Crystal; Space group; Method; Conduction-band effective mass [m0]
KAsBr4; C2/c; r2SCAN+rVV10; 1.50
CsAlW2O8; P-3m1; r2SCAN; 5.20
Ra2MnB6O12; R-3; r2SCAN+U; 0.46
Zn2(TeO3)Br2; Pccn; r2SCAN+rVV10; 5.20